Computed values

crystal, space group, system, functional, remark, vibrational frequency below which modes carry 50% of the phonon heat flux [THz], Λph at 50% cumulative κph [nm]
BN, F-43m, "interstitial Ti, neutral, 1e20 defects/cm³, 300 K, relaxation-time approximation", r²SCAN + T-matrix and Boltzmann transport, this method missed its lab check, 4.8, 570